{"formula": "KNa2PO4", "sg": "I-42m, tetragonal", "xc": "r2SCAN", "energy of formation [eV per atom]": -2.38}